Simulation summary

Task: estimate the DFT-PBE result for ReC [#221].
Answer: net magnetic moment 0.0 μB/atom

Task: estimate the r²SCAN+rVV10 result for Sn3O4 [#14].
Answer: net magnetic moment 0.0 μB/atom

Q: What does DFT (r2SCAN) give for TbPd2PtSi [#99] (remark: 4f moments left out)?
A: The net magnetic moment is 0.0 μB/atom.

Q: What does DFT-PBE give for KPd2Si2 [I4/mmm]?
A: The net magnetic moment is 0.0 μB/atom.